According to r2SCAN on HSE06 geometries, a Ge–O defect pair (Ge_C–O_C) in C [Fd-3m] (q = -1, S = 1/2, approximately C1 symmetry) has a net spin magnetization summed over all C sites of 0.91 electrons, a net spin magnetization summed over all Ge sites of 0.00 electrons and a net spin magnetization summed over all O sites of 0.09 electrons.
At the r2SCAN meta-GGA level, an O atom (bonded to 3 Ga; 2.70 Å from the defect) at interstitial H (charge -1; as a hydroxyl; nearest metals Ga at 2.5 Å, Ga at 2.5 Å, Ga at 2.7 Å, Ga at 2.9 Å and Zn at 2.9 Å) in a-In–Ga–Zn–O with cation ratio In:Ga:Zn = 1:4:1 (remark: not checked against measurements; a learned potential made the glass; metals trap two of the electrons, and in HSE06 such forms are almost never as stable as charge +1; includes a lasting rearrangement of the glass; without the cell's charged background, about 0.2 eV higher per unit of positive charge; with the core hole its sign may differ) shows an O 1s BE shift (initial state only) vs. mean O BE of the defect-free film of -0.62 eV and an O 1s BE shift (initial state only, same atom, defective minus pristine) of -0.26 eV.
At the r2SCAN meta-GGA level, a P interstitial in Pt [Fm-3m] (ground-state configuration, P adjacent to 6 Pt, P2 gas as the P reservoir) (remark: not checked against measurements; run without spin, though r2SCAN would give the crystal moments) shows an E_sol (no ZPE) of -0.46 eV and a dissolution energy including zero-point vibrational energy of -0.40 eV.
According to r2SCAN+rVV10, a single F atom adsorbed on monolayer WS₂ has an adatom–S bond length (shortest) at the most stable site of 1.87 angstrom, a Δz from the clean surface's topmost atom, at the most stable binding site of 1.70 angstrom, a Bader charge at the lowest-energy site of -0.53 e and an unsigned Hirshfeld spin moment of the adatom in its ground-state adsorption site of 0.31 μ_B.
At the DD-PBE0 on HSE06 geometries level, an As–P defect pair (As_N–P_N) in hexagonal GaN (charge +1, spin 1/2, about C1 symmetry, nucleus: Ga with 3 N at 1.92 to 1.93 Å and 1 P at 2.28 Å, 5.04 Å from the atom with the most spin) (remark: the isotropic part lacks core polarization) shows an isotropic hyperfine parameter a(⁶⁹Ga) of 81.1 MHz and a dipolar hyperfine coupling T(⁶⁹Ga) (A∥ = A_iso + 2T) of 22.1 MHz.
According to TASK on r2SCAN+rVV10 geometries, a wurtzite Al₀.₈₆B₀.₁₄N(0001) thin-film capacitor with its top and bottom Pt(111) electrodes shorted together (single-domain film of 8 cation layers, minority cations ordered in zigzag chains, sharp interfaces, fcc Pt electrodes strained to the film lattice) (remark: not checked against measurements; an electrode reconstructed) has a normal component of the electric field within the film (negative if directed against the polarisation) of -0.2 MV/cm.
According to r2SCAN meta-GGA, a Zn atom (with a share of the trapped electrons; neighbours O at 1.99, 2.03 and 2.07 Å; nearest metal Ga at 2.49 Å; 1.48 Å from the defect) at an O vacancy with one H 3.6 Å away (charge -1; as H on metal; the missing O was bonded to 3 In and 1 Ga; the metals nearest to the vacant site are Zn at 1.5 Å, Ga at 1.6 Å, In at 2.5 Å, Zn at 2.8 Å and Zn at 3.5 Å) in a-In–Ga–Zn–O with cation ratio In:Ga:Zn = 3:1:2 (remark: a learned potential made the glass; it may ionize in a larger cell; metals trap two of the electrons, and in HSE06 such forms are almost never as stable as charge +1) has an increase in s-electron count within the atomic sphere relative to the same atom without the defect of 0.06.
According to DFT (PBEsol), amorphous Ru72Al18N10 (melt-quenched) (remark: a learned potential made the glass) has a DOS at the Fermi level of 0.85 states/(eV atom).
At the PBEsol on r2SCAN geometries level, substitutional zinc on an hafnium site in a-Hf₄₁Si₁₁N₄₈ (arithmetic mean over sites) (remark: not checked against measurements; a learned potential made the glass; some hops differ from the host atom's; only 2 sites gave a value; sites were chosen for an easy hop of the host's atom) shows a defect-pair binding energy with a neighbouring V_Hf (positive: attractive, negative: repulsive) of -0.48 eV and a vacancy-hop activation energy relative to Hf self-diffusion (migration barrier difference minus binding energy) of -1.31 eV.
At the r2SCAN meta-GGA level, an O vacancy with added 2 H near the interface of amorphous SiO2 on amorphous InGaZnO4 (0.7 Å into the amorphous InGaZnO4 from interface 2) (remark: one site in one model; the passivant doesn't stay bonded at the defect; this method missed its lab check) shows a harmonic ν(O-H) at charge state +4 of 3052 1/cm, an anharmonic O–H stretching frequency, charge state +4 of 2644 1/cm, a harmonic ω(O-D) at charge state +4 of 2222 1/cm and an anharmonic O-deuterium stretching vibrational frequency in the +4 charge state of 2012 1/cm.
At the DFT (PBEsol) level, the band of the C-H stretch of CH2 bonded to two C (the higher in wavenumber of 2 such; one mode per cell) at the reacting site after the step Ru(chd)(CO)3 → Ru(chd)(CO)2* + CO (chd = 1,3-cyclohexadiene) on hydroxylated α-Al₂O₃(0001) (15.3 bridging OH/nm²) (slab model with a cell area of 1.4 nm²) (remark: such values missed their lab check in r2SCAN+rVV10; the product may have lower forms) shows a harmonic wavenumber of 2981 1/cm.
At the optB88-vdW on rev-vdW-DF2 geometries level, an ordered monolayer of the thiol C11H24OS (R-SH → RS* + ½ H2, R = 11-hydroxyundecyl) on Ta(110) (clean surface) (4.35 molecules/nm², 1 per cell) (remark: not checked against measurements; noisy by about 0.05 eV) shows a WF of the uncoated surface of 4.99 eV.